First-principles data

ωB97M-V//ωB97X-D3(BJ) run on the gas-phase dissociative electron attachment e⁻ + FeCpH → FeCp + H⁻ (remark: not checked against measurements; a ground state's spin is unsure) finished: thermodynamic threshold (T = 0 K) = 2.51 eV
RPBE//r2SCAN+rVV10 run on bare monoclinic HfO2(-111), reaction Hf* + 4 CH3SH(g) → Hf vacancy holding 4 H + Hf(SCH3)4(g) at a top Hf atom (originally bonded to 6 O), 1.31 nm² cell (remark: r2SCAN+rVV10 missed its lab check on which materials etch; the last uptake includes an O atom's return to its site) finished: energy change of the overall reaction per etched atom = 1.24 eV
LAK on r2SCAN geometries run on GaN (P63mc) with Be on 6.25% of the Ga sites (2.7×10²¹ cm⁻³), periodic array of neutral dopants, at the undoped r2SCAN lattice, no spin-orbit coupling (remark: not checked against measurements) finished: doped-to-undoped band velocity ratio at the Fermi surface, corrected for supercell band folding = 0.95, unfolded-band spectral weight at kF = 77 %, Be character of the band at the Fermi surface = 1.4 %, projection of the pristine host band onto the atom the dopant replaces, at the Fermi surface = 1.5 %
RPBE//r2SCAN+rVV10 run on GaN(10-10) surface with one terminal Ga-F bond per top-layer Ga and one terminal N-H bond per top-layer N, etch step *NH + HCl(g) → Cl (on 1 Ga) + *NH-H (HCl splitting its H-Cl bond), periodic slab with a lateral area of 0.99 nm² (remark: not checked against measurements) finished: energy of adsorption before reaction (negative = favourable) = -0.03 eV, reaction energy ΔEr (product relative to isolated reactants) = 1.68 eV
ωB97M-V//ωB97X-D3(BJ) run on gas-phase dissociative electron attachment e⁻ + Sn(CH2Ph)Cl3 → Sn(CH2Ph)Cl2 + Cl⁻ (remark: not checked against measurements) finished: thermodynamic threshold (T = 0 K) = 0.10 eV
r2SCAN+rVV10//rev-vdW-DF2 run on the reaction WO2Cl2(g) + 10 SiH3Cl(g) → WSi2(s) + 6 SiCl2(g) + 2 SiO(g) + 15 H2(g) (remark: this method missed its lab check, putting depositions too far uphill) finished: electronic energy of reaction = 11.13 eV, free energy change of the reaction at 200 °C, 1 bar of each gas = 3.36 eV, free energy change of the reaction at 300 °C, 1 bar of each gas = 1.92 eV, free energy change of the reaction at 400 °C, 1 bar of each gas = 0.46 eV
DD-PBE0 on r2SCAN+rVV10 geometries run on rocksalt MgO with 1 Mg replaced by Be in a supercell of 16 formula units, pseudomorphic (111) layer on NbN, Cm symmetry (remark: not checked against measurements) finished: theoretical energy gap = 6.6 eV
CCSD(T)//ωB97X-D3(BJ) run on cleavage of the GeH–NH2 bond in gas-phase GeH(NH2) (remark: not checked against measurements) finished: ΔE_diss(0 K) = 3.77 eV
DFT-LDA run on La-doped polar orthorhombic Hf0.5Zr0.5O2 (Pca2₁) with La on 6.25% of cation sites and charge-compensating vacancies on 1.56% of O sites, (111) film with εxx = εyy = -3% in the film plane, one quasirandom Hf15Zr15La2O63 supercell, monodomain, index 1 for the long axis, index 3 for the polarization direction relative to fluorite (remark: not checked against measurements) finished: piezoelectric stress coefficient e33 = -2.76 C/m2, piezoelectric stress coefficient e31 = -0.09 C/m2, piezoelectric stress coefficient e32 = -2.29 C/m2, piezoelectric stress coefficient e15 = 0.16 C/m2, piezoelectric stress coefficient e24 = 0.98 C/m2
DFT (r2SCAN) run on amorphous In-Zn-O with In:Zn = 1:3, Zn atom (bonded to 4 O; to 5 O without the defect; 2.22 Å from the defect) at an O vacancy (charge 0; the missing O was bonded to 2 In and 2 Zn; nearest metals Zn at 1.6 Å, In at 2.0 Å, Zn at 2.2 Å, In at 2.6 Å and Zn at 2.7 Å) (remark: such values missed their lab check; a learned potential made the glass; it may ionize in a larger cell) finished: QCC C_Q for Zn-67 = -12.9 MHz, electric-field-gradient (EFG) asymmetry η = 0.82
hybrid DFT (HSE06) run on Zn substitutional at the Mo site of freestanding single-layer 2H-MoS2 (remark: such values missed their lab check) finished: (-1/-2) defect level above the top of the valence band = 2.34 eV, (-1/-2) defect level below the bottom of the conduction band = -0.12 eV, ε(-1/-2) vs. vacuum = -4.04 eV
HSE06 on r2SCAN geometries run on ZnO (P63mc) with Nb on 6.25% of the Zn sites (2.6×10²¹ cm⁻³), periodic array of neutral dopants, at the undoped r2SCAN lattice, no spin-orbit coupling (remark: this method missed its lab check; the Fermi level is uncertain) finished: Fermi energy referenced to the VBM = 4.047 eV, energy upshift ΔE of the fundamental absorption edge = 1.746 eV
spin-polarized r2SCAN+rVV10 on geometries relaxed without spin run on a shorted capacitor of tetragonal (P4mm) BaTiO3 (001) between VN(001) electrodes, 17 cation planes thick, ending in BaO, rock-salt VN strained to fit the film, abrupt single-domain model (remark: the same calculation in r2SCAN+rVV10 missed its lab check; carriers spilled into the film in r2SCAN+rVV10, so barriers and fields reflect a pinned band edge, not the interface; includes any change in the interface's bonding) finished: switching-induced shift of the electron injection barrier (P away from minus toward the electrode) = -0.45 eV
HSE06-D3(BJ)//r2SCAN+rVV10 run on non-crystalline Al2O3 with 7.2 surface OH groups per square nanometer, reaction O-H* + HBpin → O-B(pin)* + H2 (HBpin = pinacolborane), lateral cell area: 1.11 nm² (remark: r2SCAN+rVV10 missed its lab check on barriers; a higher saddle may lie on the way; includes a surface proton's move; one patch of a glass that a learned potential made; other bonds change too; the slab has a lower form) finished: activation barrier relative to the adsorbed state = 0.88 eV
ωB97M-V with measured sublimation enthalpies run on the reaction IrCp(CO)2(g) + 5/12 O2(g) → Ir(s) + 5/6 CpH(g) + 17/6 CO(g) (remark: this method missed its lab check) finished: ΔH_rxn(298 K) = -0.42 eV
r2SCAN+rVV10 run on hydroxylated bixbyite In2O3(111), with 3.4 bridging OH per nm², band of the O-H stretch of weakly hydrogen-bonded OH bonded to three In (the lower in wavenumber of 2 such; one mode per cell) at the reacting site after the step O-H* + HfCl4 → O-HfCl3* + HCl, 1.8 nm² cell (remark: such values missed their lab check in r2SCAN+rVV10; the product may have lower forms; rough for a hydrogen-bonded group) finished: Morse-estimated fundamental ν01 = 3345 1/cm
harmonic transition-state theory on r2SCAN+rVV10//rev-vdW-DF2 run on dissociation of adsorbed Al(CH3)2F into adsorbed Al(CH3)2 and F on Mo(110) (remark: the same calculation in rev-vdW-DF2 missed its lab check on barriers; a pose with a barely broken bond is lower) finished: decadic logarithm of the forward rate coefficient in s⁻¹ at 200 °C = 7.6, decadic logarithm of the forward rate coefficient in s⁻¹ at 300 °C = 8.6, decadic logarithm of the forward rate coefficient in s⁻¹ at 400 °C = 9.3
r2SCAN+rVV10 run on hydroxylated α-cristobalite SiO2(101) (4.9 OH/nm², single silanols), etch step (*O)3SiF + CH3F(g) → (*O)2SiF2 + *OCH3 (CH3F breaking the Si-O back bond), periodic slab with a lateral area of 1.63 nm² finished: dipole change Δμ per cell along the outward surface normal (adsorbed-product state minus starting surface) = 0.15 e Å
DFT (r2SCAN) run on silicon (space group Fd-3m) substitutionally doped with gallium to 9.2×10²⁰ atoms/cm³ (1.85 atomic percent), periodic dopants in charge state q = 0, undoped lattice parameters from r2SCAN (remark: not checked against measurements) finished: change in Fermi level penetration into the valence band caused by the spin–orbit interaction (undoped host, rigid-band model, matched hole concentration) = 0.015 eV
HSE06 ΔSCF on r2SCAN+rVV10 geometries run on AlN(10-10) (clean surface), F atom (bonded to W; F-W 1.87 Å) of intact adsorbed WF6, at a coverage of 1.08/nm² (remark: its lab check passed, but had no case like this; partly dissociated, with a bond stretched by over 18%; at best metastable, as a reacted form is lower; less sure, as electrons probably drifted into a level that the hole pulls down) finished: BE(F 1s) relative to E_vac of the surface prior to adsorption (single-line experimental calibration) = 689.99 eV
harmonic transition-state theory on r2SCAN+rVV10//rev-vdW-DF2 run on dissociation of adsorbed CH3CH into adsorbed CH2CH and H on Ni(111) (remark: the same calculation in rev-vdW-DF2 missed its lab check on barriers) finished: decadic logarithm of the forward rate coefficient in s⁻¹ at 200 °C = 8.4, decadic logarithm of the forward rate coefficient in s⁻¹ at 300 °C = 9.1, decadic logarithm of the forward rate coefficient in s⁻¹ at 400 °C = 9.7, log10 of the reverse rate coefficient in s⁻¹ per surface site at 300 °C, for unit coverages of the reacting species = 7.6
HISS run on interstitial O in amorphous In-Ga oxide (In:Ga = 1:1), at a site where it rests at charge 0 as a peroxide ion, with O bonded to Ga at 1.95 Å, and O bonded to Ga at 1.92 Å, Ga at 1.96 Å, Fermi level at the conduction band minimum, against ½O2 (remark: a learned potential made the glass; not checked against measurements, and a related check on crystals missed; a single hole may be bound too weakly; one site in one model) finished: ΔEf (charge -1) = -0.35 eV
B3LYP-D4/C-PCM run on the fourth transition state in the aqueous cleavage of the Si-O bond of Si(OH)3-OSiH3 (a cluster model of SiO2) by HF with acetic acid, 3 further explicit waters, etchant at 1 mol/L, its parts already together, associative path; at this point: Si-O breaks finished: length of the Si–O bond to the leaving group = 2.297 Å, imaginary frequency magnitude = 122 1/cm
DFT (PBEsol) run on Ta_6 cluster on the clean Ti-terminated TiN(111) surface, without surface reaction (remark: the same calculation in r2SCAN+rVV10 missed its lab check; a larger cell may hold a lower, longer shape; the slab's magnetism may be an artefact) finished: energy of the heaped or upright form less the flat-lying form = -0.35 eV